DFT results

According to r²SCAN, BaCaMg4Sb4 (Cmmm) ((1+1) SL) has an avg. distance from Ca to its 8 NNs of 3.695 Å. At the r²SCAN level, Ba2Ca2Mg3Cd (Fmmm) ((1+1) SL) shows an avg. distance from Ca to its 8 NNs of 3.582 Å.